Calculated properties

PET-OMAD-S (machine-learned potential) gives PdCu3Au in Cm an E_form of -0.09 eV/atom. GGA-PBEsol predicts that CsRbNbVN4 in #216 has an E_form of -0.86 eV/atom. HSE predicts that Co4PtNi8 in #12 (remark: doubtful: it includes the strain energy of another functional's geometry) has an E_form of -0.13 eV/atom. r²SCAN predicts that AuInSb in F-43m has an E_form of -0.07 eV/atom. r²SCAN gives Nb3Se2 in #139 (remark: doubtful: it includes the strain energy of another functional's geometry) an E_form of -0.71 eV/atom. SOGGA gives GdPd2Si3 in P6/mmm an E_form of -0.76 eV/atom. SevenNet-l3i5 (machine-learned potential) predicts that MoRhCo2 in P3m1 has an E_form of 0.05 eV/atom. WC predicts that Zr4GaSi in #97 (remark: doubtful: it includes the strain energy of another functional's geometry) has an E_form of -0.66 eV/atom. DFT-LDA gives BeZnSnGeP4 in #82 (remark: doubtful: it includes the strain energy of another functional's geometry) an E_form of -0.20 eV/atom. HSE gives AlIn4GaP4As2 in #8 an E_form of -0.40 eV/atom. r2SCAN+rVV10 predicts that Y7Ni2Te2 in #44 (remark: doubtful: it includes the strain energy of another functional's geometry) has an E_form of -0.76 eV/atom. HSE gives La8P4S3 in C2/m an E_form of -1.95 eV/atom.